Computed values

hydroxylated (-111) surface of monoclinic ZrO2 with 4.5 bridging OH groups per nm², C atom (bonded to 3 H and C; one of 3 alike) of intact adsorbed tBuCOOH, coverage = 0.75/nm2
functional: r²SCAN ΔSCF on r²SCAN+rVV10 geometries
remark: not checked against measurements; at best metastable, as a reacted form is lower
core-level C 1s binding-energy shift (relative to C bonded to 3 H and C in gaseous tBuCOOH, a mean over 3 such atoms): -0.44 eV
initial-state part of the C 1s shift (relative to C bonded to 3 H and C in gaseous tBuCOOH, a mean over 3 such atoms): 0.37 eV
final-state (screening) part of the C 1s shift (relative to C bonded to 3 H and C in gaseous tBuCOOH, a mean over 3 such atoms): -0.81 eV

low-cristobalite SiO2 (101) facet terminated by single silanols at 4.9/nm², C atom (in C8H8O2Ru; bonded to H, 2 C and Ru; one of 4 alike) of the adsorbed product of the step Ru(chd)(CO)3 → Ru(chd)(CO)2* + CO (chd = 1,3-cyclohexadiene), coverage = 0.61/nm2
functional: r²SCAN ΔSCF on r²SCAN+rVV10 geometries
remark: not checked against measurements; the product may have lower forms
core-level C 1s binding-energy shift (relative to C bonded to H, 2 C and Ru in gaseous Ru(chd)(CO)3, C-C 1.43 to 1.51 Å, C-Ru 2.22 Å): -0.32 eV
initial-state part of the C 1s shift (relative to C bonded to H, 2 C and Ru in gaseous Ru(chd)(CO)3, C-C 1.43 to 1.51 Å, C-Ru 2.22 Å): 0.11 eV
final-state (screening) part of the C 1s shift (relative to C bonded to H, 2 C and Ru in gaseous Ru(chd)(CO)3, C-C 1.43 to 1.51 Å, C-Ru 2.22 Å): -0.43 eV

distorted form of the adsorbate-free c-TaN(100) surface, C atom (bonded to 3 H and C; one of 3 alike) of intact adsorbed AlEt3, coverage = 0.65/nm2
functional: r²SCAN ΔSCF on r²SCAN+rVV10 geometries
remark: not checked against measurements; the thin slab distorts; the surface is metastable, as it has a lower form; the slab is probably too thin, so it may be 0.4 eV off
core-level C 1s binding-energy shift (relative to C bonded to 3 H and C in gaseous AlEt3, after adding the adsorbate-free surface's work function): -1.43 eV
initial-state part of the C 1s shift (relative to C bonded to 3 H and C in gaseous AlEt3, after adding the adsorbate-free surface's work function): 0.69 eV
final-state (screening) part of the C 1s shift (relative to C bonded to 3 H and C in gaseous AlEt3, after adding the adsorbate-free surface's work function): -2.12 eV